{"formula": "Ag4LaSr3", "sg": "P4/mmm, no. 123", "xc": "DFT-r2SCAN", "Re ε_r at 633 nm wavelength": -1.5, "imaginary part of the relative permittivity at 633 nm": 7.6}
{"formula": "CsLiNd2S4", "sg": "Cmcm", "xc": "r2SCAN+rVV10", "remark": "4f levels left out", "energy above the convex hull [meV per atom]": 0.0, "crystal density [g/cm³]": 4.36}
{"formula": "TaMnRu2", "sg": "P4/mmm", "xc": "DFT-r2SCAN", "site-resolved magnetic moment (Ta) [Bohr magnetons]": -0.05, "site-resolved magnetic moment (Mn) [Bohr magnetons]": 3.71, "site-resolved magnetic moment (Ru) [Bohr magnetons]": 0.18}
{"formula": "Mn3GeS7", "sg": "P1, no. 1", "xc": "r2SCAN+rVV10", "S 3p-band center vs. VBM (occupied states) [eV]": -3.11}
{"formula": "AuCu2AsS4", "sg": "I-42m, no. 121", "xc": "DFT-r2SCAN", "4p-projected electron count per As site in the occupied bands": 2.7, "3p-projected electron count per S site in the occupied bands": 4.7, "occupied S 3p band center relative to the Fermi level [eV]": -4.55}
{"formula": "PtBi2LiO6", "sg": "P21/c, no. 14", "xc": "DFT-r2SCAN", "saturation magnetisation μ_0M_s [T]": 0.055, "spin polarization at the Fermi level [%]": 3}
{"formula": "Hf2Ni2AlBi", "sg": "I-42d", "xc": "DFT-r2SCAN", "shear modulus of elasticity [GPa]": 79.8, "Young's modulus (Y) [GPa]": 199, "Poisson's ratio (μ)": 0.24, "crystal density [g/cm³]": 10.6, "incompressibility K [GPa]": 130, "universal elastic anisotropy (A_U)": 0.03}
{"formula": "MoInO4", "sg": "C2/c, no. 15", "xc": "r2SCAN+U", "VB1–VB2 splitting in the spin channel of the VBM [eV]": 0.00}